Computed values

[r2SCAN ΔSCF] zinc-blende ZnS (space group F-43m), Al on Zn's site, charge +1, atom: S with 1 Al at 2.27 Å and 3 Zn at 2.40 Å, 2.3 Å from the defect (remark: such values missed their lab check, which had only other elements): S 2p core-level binding energy shift from the defect-free crystal = 0.77 eV, initial-state S 2p binding-energy shift with respect to the pristine crystal = 0.71 eV, final-state contribution to the S 2p core-level shift relative to the perfect crystal = 0.06 eV
[PBE0-D3(BJ)/SMD//B3LYP-D4] the aqueous cleavage of the Al-O bond of Al(OH)F(H2O)-OAl(OH)2(H2O) (a cluster model of Al2O3) by HCl, 3 further explicit waters, etchant at 1 mol/L, its parts already together, a path on which the metal first binds the new group (remark: this method missed its lab check; the change with temperature is unreliable; the metal has fewer neighbors than in many solids, so may react far more easily than its film; the metal may hold too few waters; ωB97M-V's barriers on metals are below measured ones; forms with a further bridge, which can be much lower, were left out): log10 of the reaction rate per bond in 1/s from the Eyring equation at 80 °C with the preassociated etchant complex at 1 M = 2.9
[binary-encounter-Bethe (BEB) theory on G0W0 levels//ωB97X-D3(BJ)] gaseous Y(vinyl)3, name: trivinylyttrium (remark: not checked against measurements): total electron-impact ionization cross section at 10 eV = 0.432 Å², total electron-impact ionization cross section at 12 eV = 2.15 Å², total electron-impact ionization cross section at 15 eV = 4.89 Å², total electron-impact ionization cross section at 20 eV = 9.53 Å², total electron-impact ionization cross section at 30 eV = 15.8 Å², total electron-impact ionization cross section at 50 eV = 20.5 Å²
[r2SCAN+rVV10 on rev-vdW-DF2 geometries] bare (101̄0)-oriented GaN surface, ordered monolayer of the carboxylic acid C9H18O2 (R-COOH → RCOO* + H*, R = octyl, H* on a surface anion), molecules packed at 3.04 per nm², 1 to a cell (remark: not checked against measurements): ΔE_rxn per molecule (vs uncoated surface + gas, negative if favourable) = -4.27 eV
[r2SCAN on HSE06 geometries] monoclinic HfO₂, Sc_Hf-Liᵢ pair, charge +1, spin 1/2, about C1 symmetry, nucleus: O with 3 Hf at 2.03 to 2.18 Å, 2.79 Å from the atom with the most spin (remark: in a test radical the isotropic part was over 25% off the all-electron value): isotropic hyperfine interaction with the oxygen-17 nucleus = -9.03 MHz, axial component of the ¹⁷O hyperfine tensor, (A∥ − A_iso)/2 = -8.64 MHz
[rev-vdW-DF2//r2SCAN+rVV10] α-cristobalite SiO2(101) with 4.9 single silanols per nm², reaction La-O-H* + Ti(OMe)4 → La-O-Ti(OMe)3* + MeOH (next cycle's ligand exchange; following O-H* + LaCp3 → O-La(C5H5)2* + CpH and then O-La(C5H5)2* + H2O → O-La(C5H5)(OH)* + CpH and then O-La(C5H5)(OH)* + H2O → O-La(OH)2* + CpH; the grafted La is bonded to two O and two OH of the surface), 1.63 nm² cell (remark: not checked against measurements; the starting surface has a lower form): reactant adsorption energy (negative if bound) = -2.12 eV, E_rxn (non-interacting reactants to non-interacting products) = -1.02 eV, reaction energy ΔE at the best site sampled, with reactants and products at infinite separation = -1.16 eV, pre-desorption reaction energy E_rxn (vs. separated reactants) = -1.68 eV, desorption energy of the gas-phase product = 0.66 eV
[DD-r2SCAN] beta-Si₃N₄, B_Si-Si_N pair, 3-fold Si-coordinated N site, mean distance 1.73 Å, total magnetic moment 0 μB for q = 0 and 1 μB for q = -1 (remark: the same atoms are lower as another defect; one charge is never the lowest (negative U)): generalised configuration coordinate offset ΔQ between the 0 and -1 charge states = 3.06 amu^½ Å, maximum atomic displacement between charge states 0 and -1 = 0.46 Å
[LAK ΔSCF on r2SCAN geometries] amorphous In-Zn mixed oxide with a molar In-to-Zn ratio of 1:1, In atom (neighbours O at 2.13, 2.14, 2.19, 2.23 and 2.29 Å; H at 1.95 Å; nearest metal Zn at 3.12 Å; 1.94 Å from the defect) at an O vacancy holding two H (charge 0; as two H on metals; the missing O was bonded to 3 In; nearest metals In at 1.9 Å, In at 2.3 Å, In at 2.4 Å, Zn at 3.2 Å and Zn at 3.3 Å) (remark: not checked against measurements; a learned potential made the glass; includes a lasting rearrangement of the glass): ΔBE(In 3d) relative to the In mean in the defect-free film = -0.11 eV
[ωB97M-V/SMD//B3LYP-D4] Al–N bond cleavage in Al(OH)₂(H₂O)-NH₂ (a cluster model of AlN) by HBr in aqueous solution, 3 extra explicit H2O, [preassociated etchant] = 1 M, via initial coordination of the entering group to the metal (remark: this method missed its lab check; the metal has fewer neighbors than in many solids, so may react far more easily than its film; the metal may hold too few waters; ωB97M-V's barriers on metals are below measured ones): gas-phase electronic component of the free-energy barrier at 25 °C = 47.3 kJ mol⁻¹, ΔΔG‡_solv (continuum model, 25 °C) = 26.5 kJ mol⁻¹, ZPE contribution to ΔG‡ at 25 °C = -12.3 kJ mol⁻¹, ΔH‡_thermal (25 °C, excl. ZPE) = 4.7 kJ mol⁻¹, entropy term (-TΔS) of the free energy barrier at 25 °C = -10.3 kJ mol⁻¹
[rev-vdW-DF2] silicon (001) (clean, 2x1 reconstruction), band of the antisymmetric Ge-H stretch of GeH3 bonded to Si (one mode per cell) at the reacting site after the step GeH4(g) → GeH3* + H* (at the two atoms of one dimer (bare Si and bare Sn)), simulation cell of 2.4 nm² (remark: not checked against measurements; the product may have lower forms): out-of-plane IR intensity per cell = 0.0 km/mol
[r2SCAN with a full core hole] low-density amorphous InGaZnO₄ (5.53 g/cm³), O atom (neighbours In at 2.15 Å (which has 5 O), In at 2.21 Å (5 O), In at 2.28 Å (5 O), In at 2.28 Å (5 O)), pristine structure from quench run 8, 1 eV line broadening, absolute energy scale set by the measured peak of ZnO (remark: such values missed their lab check; a learned potential made the glass): E_onset (O K-edge, σ = 0.25 Mb) = 531.32 eV, O K-edge XAS centroid (528–548 eV) = 538.27 eV, O K-edge XAS peak position (1st of 3 peaks) = 533.0 eV, position of the 2nd of 3 oxygen K-edge absorption peaks = 536.6 eV, O K-edge photoabsorption peak location (no. 3 of 3) = 543.0 eV
[ωB97M-V/SMD//B3LYP-D4] acidic Si–O hydrolysis (cluster: SiF₃-OSi(OH)₃, model for: SiO₂, etchant: aq. H₃O⁺), 2 extra explicit H2O, [etchant] = 1 M, associative pathway (remark: this method missed its lab check; probably too high, as the hydronium must stay beside the bond): IM3 adduct electronic energy (vs. free reactants) = -13.7 kJ mol⁻¹, ΔE_elec(separated reactants → TS4, H transfer) = -7.3 kJ mol⁻¹, IM4 adduct electronic energy relative to the sum of the isolated reactant energies = -6.6 kJ mol⁻¹, electronic energy of TS5 (Si–O bond cleavage) relative to the separated reactants = -2.9 kJ mol⁻¹, ΔE_elec of the product complex vs. separated reactants = -10.6 kJ mol⁻¹